Calculated properties

## ZnAuNi2, film, in (100) orientation,, about 8 Å thick (on the ordered crystal's own axes), with Cu for the outermost Au
DFT-HSE06 results
remark: doubtful: the cells may be in different spin or electronic states, so their differences needn't come from the stated change
D(E) averaged from about 0.2 eV below to about 0.2 eV above EF: 0.277 states/eV per atom

## PdIrTi6 in Pm-3, no. 200
optB88-vdW results
D(E) averaged from about 0.4 eV below to about 0.4 eV above EF: 1.395 states/eV per atom

## Ga in Cmcm, (010) surface, 12.0 Å film
DFT-r2SCAN results
mean nearest-neighbour distance: 2.723 Å
slab thickness d between the centres of the outermost atoms: 10.07 Å
min. internuclear distance: 2.691 Å

## CsAuSe3 in C2/c, (110) surface, 11.0 Å film
HISS results
electron affinity: 3.2 eV

## Al2RuTi in F-43m, no. 216, Zr on the Ti site, 1 in 16
DFT-HSE06 results
substitution energy: 0.3 eV

## AuK3Br2 in Immm, no. 71
DFT-PBEsol results
incompressibility: 14 GPa

## Ni2Pd2TiZrHfAs4 in Pm, no. 6, neutral As monovacancy (7-fold site), 44-atom cell, from the pure elements
DFT-HSE06 results
remark: doubtful: it includes the strain energy of another functional's geometry
formation energy E_f: 3.5 eV

## Ru2Cr in Pnma, no. 62
DFT-PBEsol results
mean atomic volume: 13 Å³/atom

## K2ScRuO6 in Fm-3m, Ba substituting for K, 1 in 8
DFT-r2SCAN results
D(E) averaged from about 0.4 eV below to about 0.4 eV above EF: 0.454 states/eV per atom

## AgNaF6 in R-3, no. 148
MS2 results
theoretical largest eigenvalue gap in the neighborhood of the Fermi level: 2.193 eV
theoretical highest occupied to lowest unoccupied eigenvalue gap: 2.193 eV

## Sn2CuAu in P-3m1, no. 164, (10-10) surface plane, 11.0 Å film
DFT-r2SCAN results
workfunction: 4.5 eV

## AlHgCdAgTe4 in I-4, no. 82
DFT-r2SCAN results
mean atomic volume: 33 Å³/atom

## RhPdAs, (10-10) film, about 11 Å thick (on the ordered crystal's own axes), with Ni for the outermost Pd
SOGGA results
D(E) averaged from about 0.2 eV below to about 0.2 eV above EF: 0.442 states/eV per atom

## Rh5Ge3, film, in (100) orientation,, about 14 Å thick
DFT-r2SCAN results
workfunction: 4.5 eV

## NaPSe3 in P-1, (100) surface, 17.6 Å film
DFT-HSE06 results
electron affinity: 3.9 eV

## CaAuAs in P-6m2, (11-20) surface, 6.5 Å film
HSE12s results
remark: doubtful: the k-mesh, or the interpolation on it, may be too coarse
D(E) averaged from about 0.2 eV below to about 0.2 eV above EF: 0.164 states/eV per atom

## Pd4TiHfO12 in C2/m, no. 12
evGW@r2SCAN results
theoretical energy band gap: 2.4 eV

## ullmannite-type IrSbSe in P213
DD-RSH-CAM results
theoretical largest eigenvalue gap in the neighborhood of the Fermi level: 1.782 eV
theoretical highest occupied to lowest unoccupied eigenvalue gap: 1.782 eV

## RhSc2GeSi in C2/m, no. 12
DFT-PBEsol results
incompressibility: 126 GPa

## SnSi3 in P-4m2, no. 115, Bi on the Sn site (site 2 of 2), 1 in 6
r2SCAN+SOC results
substitution energy: 1.2 eV

## Cu2AgPd3 in P-3m1, no. 164, (10-10) surface plane, 9.4 Å film
DFT (LDA) results
remark: doubtful: it includes the strain energy of another functional's geometry
E_surf: 2.1 J/m²

## HfNb2TiO8 in C2, neutral Nb vacancy, 36-atom cell, from the pure elements
DFT-PBEsol results
formation energy E_f: 0.8 eV

## La2Rh4NiAs3 in C222, Pb substituting for As (4-fold site), 1 in 9
MACE-MPA-0 (machine-learned potential) results
substitution energy: 1.6 eV

## CdFrP in P4/nmm, no. 129, (100) surface plane, 15.7 Å film
DFT-PBEsol results
electron affinity: 2.7 eV